Compound & Case & Functional & Remark & Result \\
\hline
bilayer of GaSe-type GaInS2 (S-In-Ga-S from the bottom) on HfSe2 with its upper layer shifted 1/6 of the cell's long diagonal from AbC CaaC stacking & notation read upward, anions as capital letters, coherently strained to a shared lattice, AbC-AbbA at 1/3 & r2SCAN+rVV10 & not checked against measurements & energy relative to AbC AbbA stacking 46.88 meV per unit cell; interlayer spacing between the facing atomic planes 3.456 Å; electrostatic potential step (vacuum above minus below) 411.2 mV \\
a bilayer of GaSe-type GaInS2 (S-Ga-In-S from the bottom) on PtSe2 midway between AbC AbbA and AbC BccB stacking & sites lettered from the bottom, anions in capitals, strained to a common lattice & HSE06-D3(BJ) on r2SCAN+rVV10 geometries & not checked against measurements; sensitive to the layer spacing, which this method didn't relax & energy relative to AbC AbbA stacking 36.96 meV per unit cell \\